Simulation summary

HSE06 hybrid DFT gives YScF6 in Fm-3m a D_calc of 2.792 g/cm3, an average nearest-neighbour interatomic distance of 2.038 angstrom, a lattice constant a of 8.386 angstrom and an average Sc-site bond length (6 nearest neighbors) of 2.019 angstrom.
r2SCAN meta-GGA predicts that Mg2RuIn2Ga in #12 has a D_calc of 6.387 g/cm3, an average nearest-neighbour interatomic distance of 2.777 angstrom, a lattice constant a of 9.144 angstrom, a unit-cell edge length b of 5.856 angstrom, a lattice constant c of 5.238 angstrom and a lattice angle β of the conventional cell of 123.6 deg.
r2SCAN meta-GGA gives Zr2CB in #51 a D_calc of 6.139 g/cm3, an average nearest-neighbour interatomic distance of 2.379 angstrom, a lattice constant a of 5.308 angstrom, a unit-cell edge length b of 3.460 angstrom, a lattice constant c of 6.046 angstrom and an average B-site bond length (6 nearest neighbors) of 2.442 angstrom.
HSE06 hybrid DFT predicts that Rb2AuCuSe2 in C2/m has a D_calc of 4.588 g/cm3, an average nearest-neighbour interatomic distance of 2.714 angstrom, a lattice constant a of 15.36 angstrom, a unit-cell edge length b of 5.185 angstrom, a lattice constant c of 5.359 angstrom and a lattice angle β of the conventional cell of 90.79 deg.
r2SCAN meta-GGA predicts that FeRu3 in #12 (remark: not the ground state) has a D_calc of 11.22 g/cm3, an average nearest-neighbour interatomic distance of 2.638 angstrom, a lattice constant a of 8.823 angstrom, a unit-cell edge length b of 2.677 angstrom, a lattice constant c of 4.571 angstrom and a lattice angle β of the conventional cell of 100.1 deg.
r2SCAN meta-GGA predicts that ZrAuGe2 in P4/nmm has a D_calc of 9.922 g/cm3, an average nearest-neighbour interatomic distance of 2.780 angstrom, a lattice constant a of 3.908 angstrom, a lattice constant c of 9.499 angstrom and an average Au-site bond length (8 nearest neighbors) of 2.762 angstrom.
r2SCAN meta-GGA predicts that BeCdSn2As4 in #82 has a D_calc of 5.430 g/cm3, an average nearest-neighbour interatomic distance of 2.421 angstrom, a lattice constant a of 5.846 angstrom, a lattice constant c of 11.79 angstrom and an average Sn-site bond length (4 nearest neighbors) of 2.630 angstrom.
r2SCAN meta-GGA gives ordered In0.5Ga0.25Al0.25P in #25 a D_calc of 4.070 g/cm3, an average nearest-neighbour interatomic distance of 2.442 angstrom, a lattice constant a of 4.010 angstrom, a unit-cell edge length b of 4.015 angstrom, a lattice constant c of 11.41 angstrom and an average P-site bond length (4 nearest neighbors) of 2.463 angstrom.
r2SCAN meta-GGA gives MoIr2Cu in #123 a D_calc of 16.25 g/cm3, an average nearest-neighbour interatomic distance of 2.651 angstrom, a lattice constant a of 2.776 angstrom, a lattice constant c of 7.214 angstrom and an average Mo-site bond length (12 nearest neighbors) of 2.722 angstrom.
DFT (PBEsol) predicts that Cu7Al in P-6m2 has a D_calc of 8.410 g/cm3, an average nearest-neighbour interatomic distance of 2.535 angstrom, a lattice constant a of 5.092 angstrom, a lattice constant c of 4.148 angstrom and an average Cu-site bond length (12 nearest neighbors) of 2.544 angstrom.
r2SCAN meta-GGA gives K4Cu3Ag in Pmm2 a D_calc of 2.895 g/cm3, an average nearest-neighbour interatomic distance of 2.862 angstrom, a lattice constant a of 4.556 angstrom, a unit-cell edge length b of 4.977 angstrom, a lattice constant c of 11.51 angstrom and an average distance from K to its 2 nearest neighbors of 3.280 angstrom.
r2SCAN meta-GGA predicts that Al2In2N2PAs in #25 has a D_calc of 4.880 g/cm3, an average nearest-neighbour interatomic distance of 2.143 angstrom, a lattice constant a of 3.826 angstrom, a unit-cell edge length b of 7.103 angstrom, a lattice constant c of 5.227 angstrom and an average distance from In to its 2 nearest neighbors of 2.248 angstrom.